crystal; symmetry; system; theory; remark; result
zinc-blende SiGe; -; yttrium atom occupying a silicon lattice site (YSi), an ordered alloy, charge 0, spin 1/2, about Cs symmetry, nucleus: Si with 4 Ge at 2.39 to 2.40 Å, 5.5 Å from the atom with the most spin, mean of 3 alike; DD-PBE0 on HSE06 geometries; sensitive to the k-mesh; net spin on the atom (in its Voronoi cell) 0.026 electrons
4H-carborundum; #186; chlorine atom occupying a carbon lattice site paired with a phosphorus atom occupying a carbon lattice site (ClC–PC), 4H polytype, charge -1, spin 1/2, on the hexagonal site of C and the quasi-cubic site of C, about C1 symmetry, nucleus: Si with 3 C at 1.83 to 1.84 Å and 1 Cl at 2.38 Å, with the most spin; DD-PBE0 on HSE06 geometries; probably depends on the cell's size; net spin on the atom (in its Voronoi cell) 0.253 electrons
m-hafnium(IV) oxide; -; lutetium atom occupying a hafnium lattice site paired with a tantalum atom occupying a hafnium lattice site (LuHf–TaHf), charge -1, spin 1/2, about C1 symmetry, nucleus: Hf with 7 O at 2.04 to 2.24 Å, 3.41 Å from the atom with the most spin; PBEsol on HSE06 geometries; -; net spin on the atom (in its Voronoi cell) 0.013 electrons
diamond (carbon); -; arsenic substitutional paired with a carbon interstitial (As_C–C_i), charge +2, spin 1/2, about Cs symmetry, nucleus: C with 3 C at 1.31 to 1.43 Å, part of the defect and with the most spin; r2SCAN on HSE06 geometries; -; net spin on the atom (in its Voronoi cell) 0.588 electrons
rutile TiO2; P42/mnm; Ir on Ti's site, charge +3, spin 1, about D2h symmetry, nucleus: Ti with 6 O at 1.91 to 2.09 Å, 3.65 Å from the atom with the most spin, mean of 4 alike; PBEsol on HSE06 geometries; the ground state is unsure; net spin on the atom (in its Voronoi cell) 0.006 electrons
sapphire (aluminum(III) oxide); -; calcium atom occupying an aluminum lattice site paired with a fluorine atom occupying an oxygen lattice site (CaAl–FO), charge +1, spin 1/2, about C1 symmetry, nucleus: Ca with 5 O at 2.07 to 2.30 Å and 1 F at 2.10 Å, part of the defect, 4.06 Å from the atom with the most spin; r2SCAN on HSE06 geometries; -; net spin on the atom (in its Voronoi cell) 0.013 electrons
zircon-type hafnium(IV) silicate; -; fluorine atom occupying an oxygen lattice site paired with a nitrogen atom occupying an oxygen lattice site (FO–NO), charge -1, spin 1/2, about Cs symmetry, nucleus: Hf with 1 N at 2.08 Å, 6 O at 2.11 to 2.32 Å and 1 F at 2.29 Å, 3.37 Å from the atom with the most spin; DD-PBE0 on HSE06 geometries; this charge is never the stable one; net spin on the atom (in its Voronoi cell) 0.019 electrons
diamond cubic elemental silicon; #227; gold substitutional paired with a selenium substitutional (AuSi–SeSi), charge 0, spin 1/2, about Cs symmetry, nucleus: Si with 3 Si at 2.32 to 2.36 Å and 1 Au at 2.37 Å, 2.37 Å from the atom with the most spin, mean of 2 alike; HSE06; sensitive to the k-mesh; "net spin on the atom (in its Voronoi cell) 0.188 electrons; net s spin on the atom (in its PAW sphere) 0.013 electrons; net p spin on the atom (in its PAW sphere) 0.069 electrons; net d spin on the atom (in its PAW sphere) 0.001 electrons"